Formula; Symmetry; Method; Remark; Result
orthorhombic CaAg6Sn6; Immm, No. 71; r2SCAN; -; "plasma frequency 4.83 eV; root-mean-square Fermi velocity 7.74 ×10⁵ m/s; electrical resistivity times electron MFP 17.5 ×10⁻¹⁶ Ω m²; lowest Drude plasma frequency 4.03 eV; largest principal plasma frequency 5.29 eV; product of resistivity and electron mean free path along the most favourable axis 14.7 ×10⁻¹⁶ Ω m²"
K2Pa2O5F2; I4/mmm; r2SCAN; -; ab-plane hole mass 0.65 m_0
monoclinic Ni2Pt5Cu2; C2/m, No. 12; r2SCAN; -; cell volume per atom 14 Å³/atom
Ba2La2MnW2O12; R-3m; HSE06; -; size of the largest magnetic moment inside any manganese atomic sphere 4.12 μ_B
orthorhombic BaZr2F11; Ibam, No. 72; r2SCAN; -; "J_s 0.046 T; spin polarisation at the Fermi level -100 %"
Ca2Al3O6F; P-1; r2SCAN; -; calculated minimum direct band gap 5.29 eV
rhombohedral Sr3ZnPtO6; R-3c, No. 167; r2SCAN + spin-orbit coupling; -; "spin-orbit-induced spin splitting in the valence band 0.00 meV; spin-splitting coefficient α_VB 0.00 eV Å; spin-orbit-induced spin splitting in the conduction band 0.00 meV; linear spin-splitting coefficient of the conduction band 0.00 eV Å"
tetragonal DyRhIn5; P4/mmm, No. 123; r2SCAN; metallic, and in good metals electrons carry most of the heat; "electronic part of the thermal conductivity at room temperature derived from the electrical resistivity via the W–F law 52 W/(m K); bulk modulus divided by modulus of rigidity 2.04; longitudinal sound velocity 3.89 km/s; transverse sound velocity 2.12 km/s; v_m 2.36 km/s; Debye temperature θ_D 248 K; theoretical minimum κ_L 0.56 W/(m K)"
Sc5Mg2Cu2Ag; P4/mbm; r2SCAN; -; worst-axis resistivity scaling figure of merit ρ_0 × λ 24.5 ×10⁻¹⁶ Ω m²
cubic CoPtSi; F-43m, No. 216; r2SCAN; -; net magnetic moment μ 0.0 μB/atom
tetragonal Y4MgZn; P4/mmm, No. 123; r2SCAN; -; cell volume per atom 28 Å³/atom
orthorhombic Sc3GeSe2; Immm, No. 71; r2SCAN; -; "second-order elastic constant C44 46.7 GPa; second-order elastic constant C55 76.0 GPa; second-order elastic constant C66 46.3 GPa"
tetragonal Nb2AuAl; I4/mmm, No. 139; r2SCAN; -; "color coordinate L* 79; a* value -1; b* -1; CIELAB chroma 1"
monoclinic Sc3Nb2C4; C2/m, No. 12; r2SCAN; -; "PDOS(E_F) of scandium 3d orbitals per eV per atom of Sc 0.42; PDOS(E_F) of niobium 4d orbitals per eV per atom of Nb 0.72; PDOS(E_F) of carbon 2p orbitals per eV per atom of C 0.12"
orthorhombic Li2LaTcN4; Pmn2_1, No. 31; r2SCAN; -; "m_h* (∥ b) 0.91 m_0; hole effective mass along a 1.0 m_0; c-axis hole effective mass 7.8 m_0"
tetragonal Zr4CuAu; P4/mmm, No. 123; r2SCAN; -; "spectral reflectance R(λ) at 450 nm 63 %; spectral reflectance R(λ) at 550 nm 57 %; spectral reflectance R(λ) at 633 nm 56 %; spectral reflectance R(λ) at 650 nm 56 %"